Ti2 Zn1 Zr3 (P4/mmm, #123), (110)-oriented surface, thickness t = 8.6 Å
functional: PBEsol
workfunction: 3.95 eV

K2 O6 Ru1 Sc1 (Fm-3m, #225), neutral antisite Sc on the Ru sublattice, cell size N_atoms = 40
functional: mBEEF
N(E) within ~0.4 eV of EF: 0.526 states/eV per atom

Pt4 Sc5 Sn1 (P4/mmm, #123), (101)-oriented surface, thickness t = 12.8 Å
functional: r2SCAN
E_surf: 1.58 J/m2

Bi1 N1 Sr2 Zn1 (P2₁/m, #11), (010)-oriented surface, thickness t = 6.3 Å
functional: HSE06
calculated smallest direct gap: 1.173 eV

Cl1 La1 O2 Pb1 (P2₁/m, #11)
functional: SevenNet-0+D3(BJ) (machine-learned potential)
polycrystalline shear modulus in the Voigt-Reuss-Hill approximation: 12.19 GPa
VRH Young's modulus: 33.14 GPa
Poisson's ratio (Voigt–Reuss–Hill average): 0.359
aggregate compressional wave velocity VP: 2.990 km s⁻¹
S-wave velocity of the polycrystalline material: 1.402 km s⁻¹
ΘD (elastic): 167.3 K

ordered MgIn₄.₅Ga₀.₅ (P4/mmm, #123), neutral native In interstitial, cell size N_atoms = 24
functional: r2SCAN
remark: doubtful
N(E) within ~0.4 eV of EF: 0.362 states/eV per atom

Pd2 Pr1 Si2 (I4/mmm, #139), (100)-oriented surface, thickness t = 4.1 Å
functional: PBEsol
remark: not the ground state
net magnetization: 0.50 μB/atom

TlSbP2S6 (P21), Cd substituting for Tl, 1 in 4
functional: AM05
calculated electronic gap between occupied and empty levels: 0.481 eV

Ca1 Hf1 K2 Se4 (P2/m, #10), Rb replacing K (site 2 of 2), 1 in every 8 substituted
functional: r2SCAN
lattice constant a: 7.213 angstrom
unit-cell edge length b: 4.081 angstrom
lattice constant c: 7.962 angstrom
mean distance between the dopant and its 6 nearest neighbours: 3.261 angstrom
relative variation of the volume per atom: 0.953 %

Ga1 Mg2 Ru1 (P6₃/mmc, #194)
functional: PET-OMAD-S (machine-learned potential)
softest optical mode frequency at q = 0 (negative if unstable): 82.97 1/cm

Ba2 F4 O3 W1 (Cc, #9)
functional: r2SCAN+D3(BJ)
calculated maximum gap around the Fermi energy: 4.253 eV
calculated electronic gap between occupied and empty levels: 4.253 eV

Ge1 Nb1 Pt1 (P-6m2, #187), (11-20)-oriented surface, thickness t = 12.9 Å
functional: SevenNet-l3i5 (machine-learned potential)
E_surf: 1.00 J/m2

Ag3 Al1 Ca2 Ga4 (P-4m2, #115), neutral Ca monovacancy, cell size N_atoms = 30
functional: r2SCAN
average outward breathing displacement of the defect's nearest neighbours: -0.003 angstrom
max. displacement of host atoms: 0.108 angstrom

In4 Pd1 (P4/nbm, #125), (001)-oriented surface, thickness t = 11.6 Å
functional: LDA
remark: doubtful: it includes the strain energy of another functional's geometry
E_surf: 0.56 J/m2

Hf1 Ni2 Si2 (P4/nmm, #129)
functional: SG4
N(E) within ~0.4 eV of EF: 0.456 states/eV per atom

C5 Ta4 Zr1 (I4/mmm, #139), (110)-oriented surface, thickness t = 9.0 Å
functional: r2SCAN+SOC
N(E) within ~0.2 eV of EF: 0.249 states/eV per atom

Al3 Ni2 Ru3 Ti2 (P4mm, #99), neutral Ti monovacancy (next to 1 Al, 8 Ru and 5 Ti), cell size N_atoms = 40
functional: SG4
N(E) within ~0.4 eV of EF: 0.468 states/eV per atom

Ag3 Cd6 Sr1 Zn1 (Amm2, #38)
functional: PET-OMat-S (machine-learned potential)
V/N: 23.0 Å³/atom

B1 C3 K2 N3 (Fdd2, #43)
functional: HSE06
lattice constant a: 10.82 angstrom
unit-cell edge length b: 13.49 angstrom
lattice constant c: 9.029 angstrom

Cu1 Pt1 Zr4, (100) film, approximately 10 Å thick
functional: HSE06
calculated bandgap energy: 0.00 eV

Cu3 O6 Sr2 Y1, (101) film, film thickness ~11 Å, plane indexed on the ordered lattice, Ag replacing the outermost Cu atoms
functional: HSE06
calculated bandgap energy: 0.00 eV

TiCu2Al (P63/mmc), Pt substituting for Cu, 1 in 16
functional: PET-OMat-S (machine-learned potential)
substitution energy E_sub: -1.53 eV

PdNi4In (F-43m), Cu substituting for Ni, 25% Cu
functional: r2SCAN
lattice constant a: 6.753 angstrom
mean distance between the dopant and its 6 nearest neighbours: 2.388 angstrom
relative variation of the volume per atom: 1.711 %

Al8 Cu1, (100) film, film thickness ~8 Å, {110}-oriented with respect to the parent cubic axes
functional: BEEF-vdW
N(E) within ~0.2 eV of EF: 0.354 states/eV per atom